Crystal; System; Method; Remark; Result
m-ZrO2(-111) hydroxylated with 4.5 bridging OH nm⁻²; "reaction [C4H8O]H* + Ru(EtCp)2 → [C4H8O]Ru(EtCp)* + EtCpH (Ru(EtCp)2 = bis(ethylcyclopentadienyl)ruthenium) at a full inhibitor layer of butanal (bound by butanal + H* → C4H9O*; 3.0 per nm²), 1.33 nm² periodic slab, gas held at 10 Pa"; transition-state theory on ωB97M-V//r2SCAN+rVV10; "not checked against measurements; from a constrained structure, not a true saddle; with estimated vibrations"; "Arrhenius activation energy referenced to the adsorbed state at 250 °C 2.30 eV; log10 k_fwd (k_fwd in s⁻¹, adsorbed reactant) at 250 °C -9.7; base-10 logarithm of the reverse rate coefficient in s⁻¹ at 250 °C 8.9; base-10 logarithm of the reactive sticking coefficient, 250 °C -20.7"
bare W(110); "reaction MoOCl4 → MoOCl3* + Cl* at a full inhibitor layer of butylphosphonic acid (bound by BuPO3H2 → PC4H10O3* + ½ H2; 5.4 per nm²), less one molecule per cell,, 1.48 nm² cell, gas at 10 Pa"; transition-state theory on r2SCAN+rVV10; "not checked against measurements; each molecule is taken to wait as the bound ion; the adsorbed precursor is ionized, so this holds only at about one per cell; the inhibitors move aside, over an unknown barrier; the reference layer relaxed to a lower form; with estimated vibrations"; "Arrhenius activation energy referenced to the adsorbed state at 400 °C 0.70 eV; log10 of the forward prefactor in s⁻¹ at 400 °C, with the adsorbed state as the initial state 11.8; log10 k_fwd (k_fwd in s⁻¹, adsorbed reactant) at 400 °C 6.6; log10 of the forward rate per site in s⁻¹ at 400 °C, ignoring the reverse reaction 4.1"
a-SiO2 (4.1 OH/nm²); "reaction O-H* + AlEt3 → O-AlEt2* + C2H6 (AlEt3 = triethylaluminium) at a full inhibitor layer of (dimethylamino)trimethylsilane (bound by SiMe3(NMe2) + H* → SiC3H9* + C2H7N; 2.8 per nm²), less one molecule per cell,, 1.45 nm² periodic slab, gas held at 10 Pa"; transition-state theory on HSE06-D3(BJ)//r2SCAN+rVV10; "not checked against measurements; one patch of a glass that a learned potential made; the slab has a lower form; with estimated vibrations"; "Arrhenius activation energy referenced to the adsorbed state at 250 °C 0.68 eV; log10 k_fwd (k_fwd in s⁻¹, adsorbed reactant) at 250 °C 6.5; base-10 logarithm of the reverse rate coefficient in s⁻¹ at 250 °C -11.3; Ea for desorption of the gaseous product (Arrhenius, 250 °C) 0.23 eV; log10 k_des (k_des in s⁻¹) for the gaseous product at 250 °C 12.4; base-10 logarithm of the reactive sticking coefficient, 250 °C -3.2"
clean (100) surface of TiN; "reaction [CH3O]* + Ru(tmm)(CO)3 → [CH3O]Ru(tmm)(CO)2* + CO (Ru(tmm)(CO)3 = tricarbonyl(trimethylenemethane)ruthenium) at a full inhibitor layer of trimethoxy(propyl)silane (bound by Si(nPr)(OMe)3 → SiC5H13O2* + CH3O*; 1.7 per nm²), less one molecule per cell,, 1.78 nm² periodic slab, gas held at 10 Pa"; transition-state theory on optB88-vdW//r2SCAN+rVV10; "not checked against measurements; a spectator ligand has slipped on or left its metal; from a constrained structure, not a true saddle; with estimated vibrations"; "Arrhenius activation energy referenced to the adsorbed state at 250 °C 1.85 eV; log10 k_fwd (k_fwd in s⁻¹, adsorbed reactant) at 250 °C -4.8; base-10 logarithm of the reverse rate coefficient in s⁻¹ at 250 °C 10.0; base-10 logarithm of the reactive sticking coefficient, 250 °C -9.3"
Cu (111), bare; "reaction [C4H9O3P]H* + RuO4 → [C4H9O3P]RuO3(OH)* at a full inhibitor layer of butylphosphonic acid (bound by BuPO3H2 → PC4H10O3* + ½ H2; 5.4 per nm²), less one molecule per cell,, 1.48 nm² periodic slab, gas held at 10 Pa"; transition-state theory on optB88-vdW//r2SCAN+rVV10; "not checked against measurements; from a constrained structure, not a true saddle; its electronic state is in doubt; the adsorbed precursor is ionized, so this holds only at about one per cell; the rate leaves out the wait in a deeper state, so may be far too fast; the reference layer relaxed to a lower form; the top may be a constrained point on the way into the layer; with estimated vibrations"; "Arrhenius activation energy referenced to the adsorbed state at 250 °C 0.80 eV; log10 k_fwd (k_fwd in s⁻¹, adsorbed reactant) at 250 °C 4.3"
Ru (0001), bare; "reaction HfCp(NMe2)3 → C11H22HfN3* + H* (by C-H scission; HfCp(NMe2)3 = (cyclopentadienyl)tris(dimethylamido)hafnium) at a full inhibitor layer of ethanol (bound by EtOH → C2H5O* + ½ H2; 5.7 per nm²), 1.57 nm² periodic slab, gas held at 10 Pa"; transition-state theory on r2SCAN+rVV10; "not checked against measurements; an unconfirmed saddle; the inhibitors move aside, over an unknown barrier; with estimated vibrations"; "Arrhenius activation energy referenced to the adsorbed state at 250 °C 1.34 eV; log10 of the forward prefactor in s⁻¹ at 250 °C, with the adsorbed state as the initial state 8.4; log10 k_fwd (k_fwd in s⁻¹, adsorbed reactant) at 250 °C -4.6; base-10 logarithm of the reactive sticking coefficient, 250 °C -18.6"
non-crystalline Si3N4 with 4.3 surface NH2 and 4.3 surface NH per square nanometer; reaction N-H* + Hf(NMe2)4 → N-Hf(NMe2)3* + HNMe2 (Hf(NMe2)4 = tetrakis(dimethylamido)hafnium), 1.16 nm² periodic slab, gas held at 10 Pa; transition-state theory on HSE06-D3(BJ)//r2SCAN+rVV10; "r2SCAN+rVV10 missed its lab check on sticking probabilities; crowded by its periodic images; its edge-sharing tetrahedra may be unusually reactive; one patch of a glass that a learned potential made; the adsorbed molecule has a nearly broken bond; the slab has a lower form"; "Arrhenius activation energy referenced to the adsorbed state at 250 °C 0.31 eV; log10 k_fwd (k_fwd in s⁻¹, adsorbed reactant) at 250 °C 10.1"
a-Al2O3 (7.2 OH/nm²); "reaction Mo(CO)6 → Mo(CO)5* + CO at a full inhibitor layer of butylamine (bound by BuNH2 + OH* → C4H10N* + H2O; 3.6 per nm²), 1.11 nm² periodic slab, gas held at 10 Pa"; transition-state theory on r2SCAN+rVV10; "not checked against measurements; an unconfirmed saddle; one patch of a glass that a learned potential made; the slab has a lower form; with estimated vibrations"; "Arrhenius activation energy referenced to the adsorbed state at 250 °C 1.32 eV; log10 of the forward prefactor in s⁻¹ at 250 °C, with the adsorbed state as the initial state 11.3; log10 k_fwd (k_fwd in s⁻¹, adsorbed reactant) at 250 °C -1.4; base-10 logarithm of the reverse rate coefficient in s⁻¹ at 250 °C 11.3; base-10 logarithm of the reactive sticking coefficient, 250 °C -13.7"
a-HfO2 (6.7 OH/nm²); reaction O-H* + MoO2Br2 → O-MoO2Br* + HBr, 1.19 nm² periodic slab, gas held at 10 Pa; transition-state theory on rev-vdW-DF2//r2SCAN+rVV10; "this method missed its lab check on sticking probabilities; one patch of a glass that a learned potential made; with estimated vibrations"; "Arrhenius activation energy referenced to the adsorbed state at 250 °C 0.77 eV; log10 k_fwd (k_fwd in s⁻¹, adsorbed reactant) at 250 °C 5.7; base-10 logarithm of the reverse rate coefficient in s⁻¹ at 250 °C 8.8; base-10 logarithm of the reactive sticking coefficient, 250 °C 0.0"
a-TiO2 (4.1 OH/nm²); reaction MoCl5 → MoCl4* + Cl* (with one of the surface's O pulled off it and onto the Mo), 1.46 nm² periodic slab, gas held at 10 Pa; transition-state theory on HSE06-D3(BJ)//r2SCAN+rVV10; "r2SCAN+rVV10 missed its lab check on sticking probabilities; a higher saddle may lie on the way; includes a surface proton's move; one patch of a glass that a learned potential made; other bonds change too"; "Arrhenius activation energy referenced to the adsorbed state at 250 °C 0.06 eV; log10 k_fwd (k_fwd in s⁻¹, adsorbed reactant) at 250 °C 12.1; log10 of the forward rate per site in s⁻¹ at 250 °C, ignoring the reverse reaction 4.1"
Mo (110), bare; "reaction SiH3(NiPr2) → SiH2(NiPr2)* + H* (SiH3(NiPr2) = (diisopropylamino)silane) at a full inhibitor layer of butanethiol (bound by BuSH → C4H9S* + ½ H2; 5.9 per nm²), 1.54 nm² periodic slab, gas held at 10 Pa"; transition-state theory on r2SCAN+rVV10; "not checked against measurements; from a constrained structure, not a true saddle; the inhibitors move aside, over an unknown barrier; the top may be a constrained point on the way into the layer; with estimated vibrations"; "Arrhenius activation energy referenced to the adsorbed state at 250 °C 3.53 eV; log10 of the forward prefactor in s⁻¹ at 250 °C, with the adsorbed state as the initial state 12.1; log10 k_fwd (k_fwd in s⁻¹, adsorbed reactant) at 250 °C -21.9; base-10 logarithm of the reactive sticking coefficient, 250 °C -36.7"
Ge(100)-2×1:H, with a single H on every dimer atom; reaction Ge-H* + SiH2Cl2 → Ge-Cl* + SiH3Cl, 1.28 nm² periodic slab, gas held at 10 Pa; transition-state theory on optB88-vdW//r2SCAN+rVV10; r2SCAN+rVV10 missed its lab check on sticking probabilities; "Arrhenius activation energy referenced to the adsorbed state at 250 °C 1.16 eV; log10 k_fwd (k_fwd in s⁻¹, adsorbed reactant) at 250 °C 1.2; base-10 logarithm of the reverse rate coefficient in s⁻¹ at 250 °C 1.7; base-10 logarithm of the reactive sticking coefficient, 250 °C -12.0"
bare C54-phase TiSi2(001); "reaction [C6H6N]* + MoCl5 → Cl* + [C6H6N]MoCl4 at a full inhibitor layer of aniline (bound by aniline → C6H6N* + H*; 4.5 per nm²), 1.57 nm² periodic slab, gas held at 10 Pa"; transition-state theory on rev-vdW-DF2//r2SCAN+rVV10; "not checked against measurements; from a constrained structure, not a true saddle; the adsorbed precursor is ionized, so this holds only at about one per cell; the slab has a lower form; with estimated vibrations"; "Arrhenius activation energy referenced to the adsorbed state at 400 °C 2.11 eV; log10 k_fwd (k_fwd in s⁻¹, adsorbed reactant) at 400 °C -3.2"
Si(100)-(2×1), with one H on each dimer atom, carrying the product of Si-H* + MoCl5 → Si-MoCl4* + HCl; reaction MoCl4* + H2 → MoHCl3* + HCl, 1.18 nm² periodic slab, gas held at 10 Pa; transition-state theory on r2SCAN+rVV10; not checked against measurements; "Arrhenius activation energy referenced to the adsorbed state at 250 °C 0.76 eV; log10 of the forward prefactor in s⁻¹ at 250 °C, with the adsorbed state as the initial state 9.2; log10 k_fwd (k_fwd in s⁻¹, adsorbed reactant) at 250 °C 1.9; base-10 logarithm of the reverse rate coefficient in s⁻¹ at 250 °C 11.0; Ea for desorption of the gaseous product (Arrhenius, 250 °C) 0.15 eV; log₁₀ of the Arrhenius prefactor for desorption of the gaseous reaction product, in s⁻¹, at 250 °C 13.9"